## Cr2Se3S (P3m1), evaluated at temperature T = 600 K
r2SCAN+rVV10 results
median heat-carrier speed in the most thermally conductive direction: 2.5 km/s
κ-weighted median phonon lifetime for transport along the most conductive direction: 14 ps

## NiLiRb5Si2O8 (C2/c), evaluated at temperature T = 300 K
r2SCAN+U results
median heat-carrier speed in the most thermally conductive direction: 1.7 km/s
κ-weighted median phonon lifetime for transport along the most conductive direction: 0.76 ps

## SrPS4 (P-1), evaluated at temperature T = 300 K
r2SCAN+rVV10 results
median heat-carrier speed in the least thermally conductive direction: 1.8 km/s
median phonon scattering time for heat-carrying modes in the direction of poorest heat conduction: 6.9 ps

## InCoBa2O5 (P21), evaluated at temperature T = 300 K
r2SCAN+U results
median heat-carrier speed in the least thermally conductive direction: 1.6 km/s
median phonon scattering time for heat-carrying modes in the direction of poorest heat conduction: 16 ps

## CrNb2O6 (C2/c), at 300 K
r2SCAN+U results
median heat-carrier speed in the least thermally conductive direction: 2.0 km/s
median phonon scattering time for heat-carrying modes in the direction of poorest heat conduction: 11 ps

## Cr2CaSe4 (P2/m), evaluated at temperature T = 600 K
r2SCAN results
median heat-carrier speed in the most thermally conductive direction: 1.8 km/s
κ-weighted median phonon lifetime for transport along the most conductive direction: 5.1 ps

## YKGeS4 (P21), evaluated at temperature T = 300 K
r2SCAN+rVV10 results
median heat-carrier speed in the most thermally conductive direction: 1.9 km/s
κ-weighted median phonon lifetime for transport along the most conductive direction: 6.3 ps

## Sr3BaSb2O (I4mm), evaluated at temperature T = 300 K
r2SCAN+rVV10 results
median heat-carrier speed in the least thermally conductive direction: 1.7 km/s
median phonon scattering time for heat-carrying modes in the direction of poorest heat conduction: 28 ps

## Sr3P3N7 (P2/c), at 600 K
r2SCAN results
median heat-carrier speed in the most thermally conductive direction: 2.4 km/s
κ-weighted median phonon lifetime for transport along the most conductive direction: 2.2 ps

## Sc2CF2 (R-3m), evaluated at temperature T = 600 K
r2SCAN+rVV10 results
median heat-carrier speed in the least thermally conductive direction: 2.0 km/s
median phonon scattering time for heat-carrying modes in the direction of poorest heat conduction: 6.7 ps

## Sn5Se7 (C2/m), evaluated at temperature T = 300 K
r2SCAN+rVV10 results
median heat-carrier speed in the least thermally conductive direction: 0.89 km/s
median phonon scattering time for heat-carrying modes in the direction of poorest heat conduction: 12 ps

## AlAgCl5 (C2/c), evaluated at temperature T = 300 K
r2SCAN+rVV10 results
median heat-carrier speed in the least thermally conductive direction: 1.2 km/s
median phonon scattering time for heat-carrying modes in the direction of poorest heat conduction: 2.5 ps

## Nb3S4 (P63/m), at 300 K
r2SCAN results
median heat-carrier speed in the least thermally conductive direction: 2.1 km/s
median phonon scattering time for heat-carrying modes in the direction of poorest heat conduction: 20 ps

## MnRuSe2 (P-4m2), at 600 K
r2SCAN+rVV10 results
median heat-carrier speed in the least thermally conductive direction: 1.2 km/s
median phonon scattering time for heat-carrying modes in the direction of poorest heat conduction: 33 ps

## MoTaN (P4/nmm), evaluated at temperature T = 300 K
r2SCAN results
median heat-carrier speed in the least thermally conductive direction: 2.5 km/s
median phonon scattering time for heat-carrying modes in the direction of poorest heat conduction: 42 ps

## RuNiCaO6 (C2), evaluated at temperature T = 600 K
r2SCAN+U results
median heat-carrier speed in the least thermally conductive direction: 1.9 km/s
median phonon scattering time for heat-carrying modes in the direction of poorest heat conduction: 3.0 ps

## SrTiO3 (P21/m), at 600 K
r2SCAN results
median heat-carrier speed in the least thermally conductive direction: 2.4 km/s
median phonon scattering time for heat-carrying modes in the direction of poorest heat conduction: 6.2 ps

## tungstenite (tungsten disulphide) (P63/mmc), evaluated at temperature T = 300 K
r2SCAN+rVV10 results
median heat-carrier speed in the least thermally conductive direction: 1.0 km/s
median phonon scattering time for heat-carrying modes in the direction of poorest heat conduction: 56 ps

## NiBr2 (R-3m), at 600 K
r2SCAN+U+rVV10 results
median heat-carrier speed in the most thermally conductive direction: 1.8 km/s
κ-weighted median phonon lifetime for transport along the most conductive direction: 4.0 ps

## ScY2Na3Se6 (C2/m), evaluated at temperature T = 300 K
r2SCAN+rVV10 results
median heat-carrier speed in the most thermally conductive direction: 1.6 km/s
κ-weighted median phonon lifetime for transport along the most conductive direction: 9.3 ps

## CuGeF6 (P-1), evaluated at temperature T = 300 K
r2SCAN results
median heat-carrier speed in the most thermally conductive direction: 2.2 km/s
κ-weighted median phonon lifetime for transport along the most conductive direction: 5.2 ps

## MnGeS3 (P21/c), at 300 K
r2SCAN+rVV10 results
median heat-carrier speed in the least thermally conductive direction: 1.6 km/s
median phonon scattering time for heat-carrying modes in the direction of poorest heat conduction: 33 ps

## SrLi4N2 (I41/amd), evaluated at temperature T = 300 K
r2SCAN results
median heat-carrier speed in the most thermally conductive direction: 3.1 km/s
κ-weighted median phonon lifetime for transport along the most conductive direction: 2.8 ps

## La4N2Te3 (C2/m), at 300 K
r2SCAN+rVV10 results
median heat-carrier speed in the most thermally conductive direction: 1.2 km/s
κ-weighted median phonon lifetime for transport along the most conductive direction: 7.5 ps

## NaCuO2 (C2/m), at 300 K
r2SCAN results
median heat-carrier speed in the most thermally conductive direction: 4.5 km/s
κ-weighted median phonon lifetime for transport along the most conductive direction: 4.6 ps

## CrCuBaSe3 (P21/m), evaluated at temperature T = 300 K
r2SCAN results
median heat-carrier speed in the least thermally conductive direction: 1.5 km/s
median phonon scattering time for heat-carrying modes in the direction of poorest heat conduction: 21 ps

## RbSn4S8 (C2/m), at 600 K
r2SCAN+rVV10 results
median heat-carrier speed in the most thermally conductive direction: 2.1 km/s
κ-weighted median phonon lifetime for transport along the most conductive direction: 2.2 ps

## Cs2Mo3O12Se (P63), evaluated at temperature T = 300 K
r2SCAN results
median heat-carrier speed in the most thermally conductive direction: 1.3 km/s
κ-weighted median phonon lifetime for transport along the most conductive direction: 2.6 ps

## AgWSbO6 (P-31c), at 600 K
r2SCAN results
median heat-carrier speed in the most thermally conductive direction: 1.9 km/s
κ-weighted median phonon lifetime for transport along the most conductive direction: 1.7 ps

## NaKSi2O5 (P21/c), evaluated at temperature T = 300 K
r2SCAN results
median heat-carrier speed in the most thermally conductive direction: 2.4 km/s
κ-weighted median phonon lifetime for transport along the most conductive direction: 1.4 ps

## cobalt(II) metaphosphate (C2/c), evaluated at temperature T = 300 K
r2SCAN+U results
median heat-carrier speed in the least thermally conductive direction: 2.2 km/s
median phonon scattering time for heat-carrying modes in the direction of poorest heat conduction: 10 ps

## IrPtAgO6 (P-31c), evaluated at temperature T = 300 K
r2SCAN results
median heat-carrier speed in the most thermally conductive direction: 2.0 km/s
κ-weighted median phonon lifetime for transport along the most conductive direction: 16 ps